Simulation summary

Hf(NMe2)4 adsorbed on hydroxylated wurtzite ZnO(10-10), with 3.0 terminal OH, 3.0 bridging OH and 3.0 H2O per nm², coverage 0.75 per nm², reacted: HfC8H25N4 (with H from the surface, on O) | RPBE-D3//r2SCAN+rVV10 (remark: not checked against measurements; other products may be lower) | reactive adsorption energy from the gas (negative if exothermic): -2.28 eV
CF2 adsorbed on Cl-terminated Ge(100)-(2×1) with one Cl per dimer atom, coverage 0.78 per nm², reacted: its C on 2 Ge, inserted into a surface bond, and in the surface 1 Ge-Ge bond opened | rev-vdW-DF2//r2SCAN+rVV10 (remark: not checked against measurements; other products may be lower) | reactive adsorption energy from the gas (negative if exothermic): -1.74 eV
acetic acid adsorbed on hydroxylated monoclinic HfO2(001), with 7.6 bridging OH per nm², coverage 0.95 per nm², reacted: split into C2H3O2 (on Hf) and H (on O), 1 O-H bond opened | r2SCAN+rVV10 (remark: not checked against measurements; other products may be lower) | reactive adsorption energy from the gas (negative if exothermic): -1.72 eV
SiMe3(NEt2) adsorbed on bare Co(0001), coverage 0.68 per nm², reacted: split into SiC6H16N (on Co) and CH3 (on Co), 1 Si-C bond opened | vdW-DF2 (remark: the same calculation in r2SCAN+rVV10 missed its lab check; other products may be lower) | reactive adsorption energy from the gas (negative if exothermic): -0.02 eV
WF6 adsorbed on the clean m-ZrO2(-111) surface, coverage 0.75 per nm², reacted: split into WF5 (on O and Zr) and F (on Zr), 1 W-F bond opened | r2SCAN+rVV10 (remark: not checked against measurements; other products may be lower) | reactive adsorption energy from the gas (negative if exothermic): -2.79 eV
clean TiN(100) with adsorbed CF3COOH, coverage 0.86 per nm², reacted: split into C2O2F3 (on Ti) and H (on N), 1 O-H bond opened | vdW-DF2 (remark: the same calculation in r2SCAN+rVV10 missed its lab check; other products may be lower) | reactive adsorption energy from the gas (negative if exothermic): -1.93 eV
COS adsorbed on Si(100)-(2×1), with one OH and one H on each dimer, and every OH on the same side of the row, coverage 0.85 per nm², reacted: its O on 1 Si, its C on 1 Si, inserted into a surface bond, and in the surface 1 Si-Si bond opened | HSE06-D3//r2SCAN+rVV10 (remark: not checked against measurements; other products may be lower) | reactive adsorption energy from the gas (negative if exothermic): -0.65 eV
ClF3 on α-cristobalite SiO2 (101) with 4.9 CH3 groups bonded to Si per square nanometre, coverage 0.61 per nm², reacted: split into FCl (unbound), CH3F (with CH3 from the surface, unbound) and F (on Si), 2 Cl-F bonds opened | ωB97M-V//r2SCAN+rVV10 (remark: not checked against measurements; other products may be lower) | reactive adsorption energy from the gas (negative if exothermic): -5.35 eV
HfCp2Me2 adsorbed on bare Cu2O(111), coverage 0.81 per nm², reacted: split into HfC11H13 (on Cu and O) and CH3 (on Cu), 1 Hf-C bond opened | ωB97M-V//r2SCAN+rVV10 (remark: not checked against measurements; the surface is metastable, as it has a lower form; other products may be lower) | reactive adsorption energy from the gas (negative if exothermic): -3.02 eV
ZrCl4 on O-precovered W(110) (half monolayer, threefold hollows, 2×1 periodicity), coverage 0.88 per nm², reacted: split into ZrCl3 (on O and W) and Cl (on W), 1 Zr-Cl bond opened | rev-vdW-DF2 (remark: not checked against measurements; other products may be lower) | reactive adsorption energy from the gas (negative if exothermic): -2.10 eV
Sn(NMe2)4 adsorbed on Si0.5Ge0.5(100), with OH on each dimer's Si and H on its Ge, on alternate sides of the row, coverage 0.82 per nm², reacted: SnC8H26N4 (with H2 from the surface, on Ge) | ωB97M-V//r2SCAN+rVV10 (remark: not checked against measurements; one random arrangement of the alloy; other products may be lower) | reactive adsorption energy from the gas (negative if exothermic): -2.15 eV
SiMe3Cl adsorbed on hydroxylated β-Ga2O3(010), with 5.8 terminal OH and 5.8 bridging OH per nm², coverage 0.73 per nm², reacted: split into SiC3H9 (on O) and Cl (on Ga), 1 Si-Cl bond opened | HSE06-D3//r2SCAN+rVV10 (remark: not checked against measurements; other products may be lower) | reactive adsorption energy from the gas (negative if exothermic): -1.77 eV